First-principles data

crystal & system & theory & remark & energy change of the cation on relaxation from the neutral geometry [eV] \\
\hline
gaseous TeH(NMe2) & name: (dimethylamido)hydridotellurium & ωB97M-V//ωB97X-D3(BJ) & - & -0.88 \\
gaseous Rh(NMe2) & name: (dimethylamido)rhodium & ωB97M-V//ωB97X-D3(BJ) & a ground state's spin is unsure & -0.08 \\